| formula | space group | theory | result |
|---|---|---|---|
| AsN₂Ti₄ | Cmcm | DFT-r2SCAN | resistivity–mean free path product along the worst axis 37.4 ×10⁻¹⁶ Ω m² |
| CoMoNb₂ | P4/mmm | DFT-r2SCAN | resistivity–mean free path product along the worst axis 11.4 ×10⁻¹⁶ Ω m²; charge-current spin polarization P_j 13 % |
| Hf₅InRu₆ | Immm | DFT-r2SCAN | resistivity–mean free path product along the worst axis 26.1 ×10⁻¹⁶ Ω m² |
| BaPt₂Sn₂ | C2/m | DFT-r2SCAN | resistivity–mean free path product along the worst axis 24.9 ×10⁻¹⁶ Ω m² |
| FeVSe2 | P-4m2 | r2SCAN+rVV10 | resistivity–mean free path product along the worst axis 560 ×10⁻¹⁶ Ω m²; charge-current spin polarization P_j -100 % |
| Cu₃GeTa₂ | P6₃/mmc | DFT-r2SCAN | resistivity–mean free path product along the worst axis 20.3 ×10⁻¹⁶ Ω m² |
| Au₂LaSn | P6₃/mmc | DFT-r2SCAN | resistivity–mean free path product along the worst axis 34.2 ×10⁻¹⁶ Ω m² |
| Au₃InLa₄ | Pmm2 | DFT-r2SCAN | resistivity–mean free path product along the worst axis 37.9 ×10⁻¹⁶ Ω m²; charge-current spin polarization P_j -9 % |